First-principles data

hydroxylated α-Al2O3(0001), with 15.3 bridging OH per nm², F atom (in F4P; bonded to P; F-P 1.59 Å; one of 2 alike) of reacted PF5 (split into F4HOP (with OH from the slab, with no bond to the surface) and F (on Al)), coverage 0.73 per nm² | HSE06 ΔSCF on r2SCAN+rVV10 geometries (remark: not checked against measurements; other products may be lower) | chemical shift ΔEb of the F 1s photoelectron line against its mean position for the different P-bonded F atoms in PF5 vapour: -3.34 eV
SiO2(101) (α-cristobalite, single SiOH: 4.9 nm⁻²), F atom (bonded to Ta; F-Ta 1.87 Å; one of 4 alike) of intact adsorbed TaF5, adsorption density 0.61 nm⁻² | r2SCAN ΔSCF on r2SCAN+rVV10 geometries (remark: not checked against measurements) | ΔEb(F 1s) relative to the Ta-bound F site in an isolated TaF5 molecule (1.88 Å from its non-H neighbor): -0.96 eV | initial-state part of the F 1s shift (relative to F bonded to Ta in gaseous TaF5, 1.88 Å from its heavy neighbour): -0.19 eV | final-state (screening) part of the F 1s shift (relative to F bonded to Ta in gaseous TaF5, 1.88 Å from its heavy neighbour): -0.77 eV
bare monoclinic HfO2(-111), F atom (bonded to W, and to Hf of the surface; one of 2 alike) of intact adsorbed WF6, coverage 0.76 per nm² | PBEsol ΔSCF on r2SCAN+rVV10 geometries (remark: not checked against measurements; at best metastable, as a reacted form is lower) | F 1s BE shift (reference: F attached to W in WF6 vapor): -3.12 eV
Mo(110) surface with a 1/2 ML (2×1) oxygen overlayer in threefold sites, F atom (in F5W; bonded to W, and to Mo of the surface; one of 2 alike) of the adsorbed product of the step WF6 → WF5* + F*, adsorption density 0.89 nm⁻² | PBEsol ΔSCF on r2SCAN+rVV10 geometries (remark: not checked against measurements; the product may have lower forms) | F 1s binding energy plus the adsorbate-free surface's work function minus the 1s binding energy of F bonded to W in gaseous WF6: -3.73 eV
(2×2)-O/Ru(0001) (0.25 ML, hcp hollow), F atom (bonded to Ru of the surface) of reacted NF3 (split into FN (on Ru) and 2 × F (on Ru)), adsorption density 0.99 nm⁻² | r2SCAN ΔSCF on r2SCAN+rVV10 geometries (remark: not checked against measurements; other products may be lower) | F 1s binding energy plus the adsorbate-free surface's work function minus the 1s binding energy of F bonded to N in gaseous NF3: -7.66 eV | initial-state component of the F 1s binding energy shift with respect to F bound to N in gaseous NF3, vacuum-referenced by adding the adsorbate-free surface's work function: -3.56 eV | core-hole screening part of the F 1s CLS relative to F bonded to N in an isolated NF3 molecule, with the pre-adsorption surface work function added to the binding energy: -4.10 eV
amorphous InGaZnO4 with 6.9 OH per nm², F atom (in F4HOW; bonded to W; accepting an H bond from O; one of 4 alike) of the adsorbed product of the step O-WF5* + H2O → O-WF4(OH)* + HF (earlier: WF6 binds at O-H and loses F as HF), coverage 0.86 per nm² | HSE06 ΔSCF on r2SCAN+rVV10 geometries (remark: not checked against measurements; one small patch, and a learned potential made the glass; the surface is metastable, as it has a lower form; the product may have lower forms) | F 1s BE shift (reference: F attached to W in WF6 vapor): -3.50 eV